crystal	space group	method	remark	maximum zone-center phonon frequency (no LO-TO splitting) [cm-1]
ZrCo<sub>5</sub>	No. 65	DFT (PBEsol)	without LO-TO splitting	289
Ir2Rh3Ag	P3m1	PET-OMat-S (machine-learned potential)	without LO-TO splitting	222
SrMnSeO<sub>6</sub>	No. 149	r2SCAN meta-GGA	without LO-TO splitting	718
Fe2Te3O12	P21/c	DFT (PBEsol)	not the ground state; without LO-TO splitting	825